First-principles data

| formula | system | theory | remark | ΔV_vac relative to the unmodified surface, referenced to the bulk-like potential in the slab interior [eV] |
|---|---|---|---|---|
| diamond(111), with one H on each top C atom, after replacing 4.6 H per nm² by Cl | 0.88 nm² cell | rev-vdW-DF2//r²SCAN+rVV10 | r2SCAN+rVV10 missed its lab check on level shifts | 1.41 |
| initially bare 4H-SiC(11-20) after adsorption of 1.9 F per nm² | lateral cell area of 1.07 nm² | RPBE//r²SCAN+rVV10 | r2SCAN+rVV10 missed its lab check on level shifts | 0.35 |
| GaN(10-10) terminated with one F per top Ga and one H per top N, after adsorption of 8.1 HF per nm² | lateral cell area of 0.99 nm² | rev-vdW-DF2//r²SCAN+rVV10 | a rebuilt layer, which a real surface needn't reach | 0.47 |
| m-ZrO2(001) with 7.5 bridging OH nm⁻², after Br substitution of 3.7 OH nm⁻² | lateral cell area of 1.07 nm² | RPBE//r²SCAN+rVV10 | - | 0.93 |